The (100) face of CsNa2CuS2 in #139 (slab thickness = 7.4 Å) was studied in HSE12 (remark: doubtful: the cells may differ in a second way, such as a distortion that only some of them made, so their differences needn't come from the stated change), where its calculated band gap equals 2.72 eV.
A (101)-oriented film of Sr6Sb3O2 (roughly 15 angstroms thick, using the ordered phase's crystallographic axes, outermost oxygen atoms replaced by carbon) was studied in HSE, where its calculated band gap equals 0.00 eV.
Within HSE, MnCoGa in I4mm is found to have a calculated band gap of 0.00 eV.
Within HSE, AgCuAl4 in #156 is found to have a calculated band gap of 0.00 eV.